First-principles data

- VTeI in P2$_{1}$/m, No. 11: rev-vdW-DF2 (remark: without LO-TO splitting) top zone-centre optical mode 269 cm^-1
- MgCdSSe in Pm: DFT (PBEsol) (remark: without LO-TO splitting) top zone-centre optical mode 336 cm^-1